First-principles data

compound & functional & remark & E$_f$ at the lowest-energy site (μ_Sb = bulk Sb) [eV] \\
\hline
one Sb atom on a free-standing GaS monolayer missing one S atom from its upper face & r²SCAN+rVV10 & this method missed its lab check; may not be converged & -0.17 \\